amorphous InGaZnO4 of low density (5.53 g/cm³), O atom (bonded to 1 In, 1 Ga and 1 Zn; 3.45 Å from the defect) at interstitial H (charge -1; as a hydroxyl; nearest metals In at 2.5 Å, Ga at 2.5 Å, Ga at 2.6 Å, Zn at 2.6 Å and In at 3.1 Å) | r2SCAN (remark: such values missed their lab check; a learned potential made the glass; metals trap two of the electrons, and in HSE06 such forms are almost never as stable as charge +1; includes a lasting rearrangement of the glass) | nuclear quadrupole coupling constant C_Q of ¹⁷O 4.26 MHz | η$_Q$ 0.87